First-principles data

Within DFT (r2SCAN), phosphorus on the nitrogen sublattice at a threading edge dislocation with b = 1/3⟨11-20⟩ in gallium nitride in P63mc, no. 186 (Burgers vector 1/3⟨11-20⟩, line along [0001], glide plane (1-100), core structure: 8 ring, one defect per 10.4 Å of line) (remark: not checked against measurements) is found to have a transition level above the bulk valence band (+2/0, at the core) of 0.83 eV and a transition level above the bulk valence band (0/-2, at the core) of 1.98 eV.
Within binary-encounter-Bethe (BEB) theory on G0W0 levels//ωB97X-D3(BJ), gaseous SnCl3(NHMe) (name: trichloro(methylamido)tin) (remark: this method missed its lab check) is found to have a peak total electron-impact ionization cross section of 18.9 Å².
Within hybrid DFT (HSE06), Ba/Mo co-substituted Pca2₁ ZrO2 (Ba on 3.12% of cation sites, Mo on 3.12% of cation sites) (stress-free, one quasi-random Zr30BaMoO64 cell) (remark: not checked against measurements) is found to have a lattice constant a of 5.340 Å, a lattice constant b of 5.082 Å and a lattice constant c of 5.119 Å.
The reaction La-O + H2O → La-OH + H-O of one molecule with one La-O bond in La2O3 in non-crystalline form (at one 2.45 Å bond picked for a low transition state, with the attacked La bonded to 6 O, and the leaving O to 4 La at angles of 91°, 102° and 152° to the bond) was studied in PBE0-D3(BJ) on r2SCAN+rVV10 geometries (remark: barely checked against measurements; a learned potential made the glass; other bonds change too; probably about 0.2 eV too low, to judge by coupled cluster on molecules; the search is unsure in glasses with a metal; next to no barrier is left with zero-point energy; the attacked bond doesn't fully break), where its activation barrier (from the molecule's lowest state beside the bond) equals 0.05 eV.
Within DFT-LDA, a 4-layer stack of GaS in AbbA CaaC AccA CbbC stacking (sites lettered from the bottom, anions in capitals) (remark: not checked against measurements) is found to have a spacing between the facing atomic planes of layers 1 and 2 (from the bottom) of 3.015 Å, a spacing between the facing atomic planes of layers 2 and 3 (from the bottom) of 3.058 Å and a spacing between the facing atomic planes of layers 3 and 4 (from the bottom) of 3.015 Å.
Within rev-vdW-DF2//r2SCAN+rVV10, the reaction C2H5* + H* → C2H6(g) (recombinative desorption) at two bonded surface atoms (In-C2H5 and Sb-H) on otherwise adsorbate-free InSb(110) surface (1.80 nm² cell) (remark: r2SCAN+rVV10 missed its lab check on barriers) is found to have an activation barrier of 1.16 eV and a reverse barrier (from the adsorbed products) of 2.12 eV.
Within DFT (r2SCAN), a P-on-Te substitution adjacent to a P-on-Te substitution in zinc-blende cadmium telluride in F-43m, no. 216 (charge +2, C1 symmetry, local vibrational mode: the 5th highest of 7 found about its light atoms) is found to have a harmonic wavenumber of 249 cm-1.
Within r2SCAN+rVV10//rev-vdW-DF2, MoO2Br2* → MoOBr2* + O* on Si-terminated Mo3Si(110) with 8.9 Si/nm² preadsorbed (1.35 nm² cell) (remark: the same calculation in rev-vdW-DF2 missed its lab check on clean surfaces' barriers) is found to have an activation barrier from the adsorbed reactant of 0.39 eV, an energy of the transition state relative to the gas-phase reactant of -2.71 eV and an energy of the transition state less that on the clean surface, both relative to the gas of 0.09 eV.
The band of the skeletal bend at N bonded to two C, Hf and Si (mixed with the skeletal bend at Si bonded to two C, N and O; Hf-O stretch of O bonded to Hf and Si; one mode per cell) at the reacting site after the step O-H* + SiMe2(NMe2)2 → O-SiMe2(NMe2)* + HNMe2 on hydroxyl-terminated monoclinic HfO2(-111) with 2.3 terminal and 2.3 bridged OH per nm² (1.3 nm² cell) was studied in rev-vdW-DF2 (remark: not checked against measurements; the product may have lower forms), where its infrared intensity (per cell, field normal to the surface) equals 0.4 km/mol.
N on O's site near the interface of amorphous Al2O3 on amorphous InGa3Zn2O8 (1.1 Å into the amorphous InGa3Zn2O8 from interface 1, at a site bonded to 2 Ga + 1 In) was studied in hybrid DFT (HSE06) (remark: one site in one model), where its net spin moment (charge state 0) equals 1 μB, its length of the N atom's shortest bond, to Ga (charge state 0) equals 1.919 Å, its intrinsic atomic orbital (IAO) charge of the N atom (charge state 0) equals -0.60 e and its largest Hirshfeld spin of one atom, on N (charge state 0) equals 0.78 μB.
Within rev-vdW-DF2, the reaction Ni(tmeda)Cl2* + Al* → Ni(tmeda)Cl* + AlCl* on Al/Ni-terminated NiAl(110) precovered with 12.2 Al per nm² (1.64 nm² cell, tmeda: tetramethylethylenediamine) (remark: this method missed its lab check on clean surfaces' barriers; an adsorbed state may be short-lived; it may split as it lands; the surface itself rearranges) is found to have an activation barrier from the separately adsorbed reactants of 0.39 eV.
Within DFT (PBEsol), Ru-on-W substitution at the tetragonal-WSi2(110)/3C-SiC(111) coincidence interface, Si-terminated on the SiC side (one solute atom per 0.71 nm², matched at 4:9 surface cells, rotated by 0.2°, SiC strained by -1.7% and -2.5%) (remark: not checked against measurements; an idealized interface, with no sites tried inside the SiC) is found to have a segregation energy from a substitutional site in bulk WSi2 (negative if bound) (most stable site) of -2.01 eV.